{"compound": "trigonal RhIr3B", "space_group": "P3m1, no. 156", "system": "compare: mixture", "method": "PBEsol against the same mixture", "PBEsol energy relative to the mixture of competing phases [meV/atom]": 67}
{"compound": "Fe2RuAl", "space_group": "F-43m", "system": "compare: mixture", "method": "PBEsol against the same mixture", "PBEsol energy relative to the mixture of competing phases [meV/atom]": 143}
{"compound": "tetragonal Zr2CuSb3", "space_group": "P-4m2, no. 115", "system": "compare: mixture", "method": "PBEsol against the same mixture", "PBEsol energy relative to the mixture of competing phases [meV/atom]": 65}
{"compound": "Sn2AsS", "space_group": "R-3m", "system": "compare: mixture", "method": "PBEsol against the same mixture", "PBEsol energy relative to the mixture of competing phases [meV/atom]": 61}
{"compound": "Li2PbBi", "space_group": "Fm-3m", "system": "compare: mixture", "method": "PBEsol against the same mixture", "PBEsol energy relative to the mixture of competing phases [meV/atom]": 22}
{"compound": "rhombohedral Rb3NaPb4O6", "space_group": "R3, no. 146", "system": "compare: mixture", "method": "PBEsol against the same mixture", "PBEsol energy relative to the mixture of competing phases [meV/atom]": 24}
{"compound": "monoclinic Ga2GeO5", "space_group": "C2/m, no. 12", "system": "compare: mixture", "method": "PBEsol against the same mixture", "PBEsol energy relative to the mixture of competing phases [meV/atom]": 18}
{"compound": "tetragonal Cr5B3", "space_group": "I4/mcm, no. 140", "system": "compare: mixture", "method": "PBEsol against the same mixture", "PBEsol energy relative to the mixture of competing phases [meV/atom]": -27}
{"compound": "tetragonal Li2CaF4", "space_group": "I4/mmm, no. 139", "system": "compare: mixture", "method": "PBEsol against the same mixture", "PBEsol energy relative to the mixture of competing phases [meV/atom]": 27}
{"compound": "tetragonal TaVH3", "space_group": "P4/nmm, no. 129", "system": "compare: mixture", "method": "PBEsol against the same mixture", "PBEsol energy relative to the mixture of competing phases [meV/atom]": 14}
{"compound": "hexagonal Zr5Sb4", "space_group": "P63/mcm, no. 193", "system": "compare: mixture", "method": "PBEsol against the same mixture", "PBEsol energy relative to the mixture of competing phases [meV/atom]": 40}
{"compound": "Co2CrO6", "space_group": "C2/m", "system": "compare: mixture", "method": "PBEsol against the same mixture", "PBEsol energy relative to the mixture of competing phases [meV/atom]": -17}
{"compound": "orthorhombic V2B3", "space_group": "Cmcm, no. 63", "system": "compare: mixture", "method": "PBEsol against the same mixture", "PBEsol energy relative to the mixture of competing phases [meV/atom]": -3}
{"compound": "K4Cu2Te5", "space_group": "Imm2", "system": "compare: mixture", "method": "PBEsol against the same mixture", "PBEsol energy relative to the mixture of competing phases [meV/atom]": 17}
{"compound": "CaSn3", "space_group": "Pm-3m", "system": "compare: mixture", "method": "PBEsol against the same mixture", "PBEsol energy relative to the mixture of competing phases [meV/atom]": -78}
{"compound": "monoclinic Li3(N3)Cl2", "space_group": "C2/m, no. 12", "system": "compare: mixture", "method": "PBEsol against the same mixture", "PBEsol energy relative to the mixture of competing phases [meV/atom]": 32}
{"compound": "tetragonal Li2TmTl5", "space_group": "P4/mmm, no. 123", "system": "compare: mixture", "method": "PBEsol against the same mixture", "PBEsol energy relative to the mixture of competing phases [meV/atom]": 15}
{"compound": "cubic MgAuIn", "space_group": "F-43m, no. 216", "system": "compare: mixture", "method": "PBEsol against the same mixture", "PBEsol energy relative to the mixture of competing phases [meV/atom]": -8}
{"compound": "tetragonal FeNi2P2", "space_group": "P-4m2, no. 115", "system": "compare: mixture", "method": "PBEsol against the same mixture", "PBEsol energy relative to the mixture of competing phases [meV/atom]": 98}
{"compound": "hexagonal AcNiSb", "space_group": "P63/mmc, no. 194", "system": "compare: mixture", "method": "PBEsol against the same mixture", "PBEsol energy relative to the mixture of competing phases [meV/atom]": -17}
{"compound": "trigonal CaY5As4", "space_group": "P-3m1, no. 164", "system": "compare: mixture", "method": "PBEsol against the same mixture", "PBEsol energy relative to the mixture of competing phases [meV/atom]": 42}
{"compound": "trigonal PbSnTe4", "space_group": "P3m1, no. 156", "system": "compare: mixture", "method": "PBEsol against the same mixture", "PBEsol energy relative to the mixture of competing phases [meV/atom]": 101}
{"compound": "cubic ScZrPt2", "space_group": "Fm-3m, no. 225", "system": "compare: mixture", "method": "PBEsol against the same mixture", "PBEsol energy relative to the mixture of competing phases [meV/atom]": 96}
{"compound": "cubic PaSi3", "space_group": "Pm-3m, no. 221", "system": "compare: mixture", "method": "PBEsol against the same mixture", "PBEsol energy relative to the mixture of competing phases [meV/atom]": -75}
{"compound": "tetragonal Ti4O5", "space_group": "I4/m, no. 87", "system": "compare: mixture", "method": "PBEsol against the same mixture", "PBEsol energy relative to the mixture of competing phases [meV/atom]": 28}
{"compound": "triclinic Si8BAs", "space_group": "P1, no. 1", "system": "compare: mixture", "method": "PBEsol against the same mixture", "PBEsol energy relative to the mixture of competing phases [meV/atom]": 29}
{"compound": "cubic NaPd3H", "space_group": "Pm-3m, no. 221", "system": "compare: mixture", "method": "PBEsol against the same mixture", "PBEsol energy relative to the mixture of competing phases [meV/atom]": 48}
{"compound": "monoclinic Li3Cu2SbO6", "space_group": "C2/c, no. 15", "system": "compare: mixture", "method": "PBEsol against the same mixture relaxed again", "PBEsol energy relative to the mixture of competing phases [meV/atom]": 42}